Calculated properties

Tl2ZrO3 (No. 62)
functional: r²SCAN
mass that the first step takes up as Al: 2.5 %

La6Al3S14 (No. 143)
functional: r²SCAN
mass that the first step takes up as Al: 0.7 %